Calculated properties

formula; symmetry; system; theory; remark; G_bal/G_bal,clean along the same crystal direction
Ir; Fm-3m; free-standing 1.09 nm thick (110) film, 8 atomic layers, with 9.5 N atoms/nm² adsorbed in an ordered layer on the top face, 300 K, current along [1-10]; PBEsol on rescaled r²SCAN geometries; "not checked against measurements; for the clean film: a lower magnetic state may have been missed; for the clean film: functionals differ widely on its moments"; 0.877
nickel disilicide; Fm-3m; freestanding 0.62 nm thick membrane with (111) surface orientation, made, 6 atomic layers, both faces Si-terminated and cut 0.78 Å above the next Ni layer, with 8 N atoms/nm² adsorbed in an ordered layer on the top face, 300 K, current along [1-21]; PBEsol on rescaled r²SCAN geometries; "not checked against measurements; for the clean film: a slightly lower magnetic state may exist"; 0.840